Computed values

We ran ωB97X on CaMgSe<sub>2</sub> in R-3m and found that its theoretical band gap is 7.92 eV.

We ran PBEsol+D3 on K2CaZnF6 in Fm-3m and found that its volume is 15.0 Å³/atom.